Calculated properties

Compound  Space group  Functional  Result  experiment
Ag7Sn3  P21/m  r²SCAN+rVV10  mass per unit volume 9.71 g/cc; energy relative to the most stable decomposition products 32 meV/atom; cohesive energy (E_coh) 3.23 eV atom⁻¹; Fermi-level density of states 0.22 per eV per atom  -
CaCu2Zn9  I4_1/amd, No. 141  r2SCAN  mass per unit volume 6.95 g/cc; energy relative to the most stable decomposition products -18 meV/atom; cohesive energy (E_coh) 2.14 eV atom⁻¹; Fermi-level density of states 0.31 per eV per atom  -
Sc2PdIn  Fm-3m, No. 225  r2SCAN  mass per unit volume 6.40 g/cc; energy relative to the most stable decomposition products 83 meV/atom; cohesive energy (E_coh) 4.30 eV atom⁻¹; Fermi-level density of states 0.66 per eV per atom  -
NaGe2N3  Cmc21  r2SCAN  mass per unit volume 4.78 g/cc; energy relative to the most stable decomposition products -124 meV/atom; cohesive energy (E_coh) 4.21 eV atom⁻¹  -
ScV3O9  C2/c  r2SCAN  mass per unit volume 2.65 g/cc; energy relative to the most stable decomposition products -3 meV/atom; cohesive energy (E_coh) 6.14 eV atom⁻¹  -
Y2CSe  R-3m  r²SCAN+rVV10  mass per unit volume 5.57 g/cc; energy relative to the most stable decomposition products -50 meV/atom; cohesive energy (E_coh) 6.21 eV atom⁻¹  -
BaPt2In3  Cmcm, No. 63  r2SCAN  mass per unit volume 10.09 g/cc; cohesive energy (E_coh) 4.13 eV atom⁻¹; Fermi-level density of states 0.403 per eV per atom  -
CrTiNbO6  P4_2nm, No. 102  r²SCAN+U+rVV10  mass per unit volume 5.00 g/cc; energy relative to the most stable decomposition products 6 meV/atom  -
PtZr7O16  P1, No. 1  r2SCAN  mass per unit volume 6.63 g/cc; cohesive energy (E_coh) 7.03 eV atom⁻¹  -
TaIn15As16  I-43m, No. 217  r²SCAN+rVV10  mass per unit volume 5.75 g/cc; energy relative to the most stable decomposition products 80 meV/atom; cohesive energy (E_coh) 3.33 eV atom⁻¹; Fermi-level density of states 0.03 per eV per atom  -
PdGeS3  C2/m, No. 12  r²SCAN+rVV10  mass per unit volume 4.27 g/cc; energy relative to the most stable decomposition products -2 meV/atom; cohesive energy (E_coh) 3.96 eV atom⁻¹  PdGeS3 (monoclinic): density 4.298 g/cm³ (X-ray density)
Nb5C4  C2/m, No. 12  r2SCAN  mass per unit volume 7.66 g/cc; cohesive energy (E_coh) 7.63 eV atom⁻¹; Fermi-level density of states 0.30 per eV per atom  -